Computed values

MgHg3S2Se2 (R3m) by HSE (remark: doubtful: it includes the strain energy of another functional's geometry) → formation enthalpy -0.54 eV per atom